First-principles data

DFT-PBEsol run on La2ScPt3Si4 [P-4m2], neutral La vacancy, 30-atom cell, from the pure elements finished: ΔE_f = 4.92 eV
PET-OMAD-S (machine-learned potential) run on hafnium niobium carbide (Hf₂Nb₂C₃) [P1̄], neutral niobium self-interstitial (Nbᵢ), 35-atom supercell, elemental reference states finished: ΔE_f = 6.02 eV